{"compound": "Zr2SeS", "space_group": "Imma", "method": "optB88-vdW", "remark": "doubtful: it includes the strain energy of another functional's geometry", "mixing enthalpy with respect to P4/nmm ZrS and P4/nmm ZrSe [meV per atom]": 25.90}